DFT results

ZnCd₂HgSe₄ (Pmm2) / PET-OMAD-S+D3(BJ) (machine-learned potential) / bulk modulus B0: 58 GPa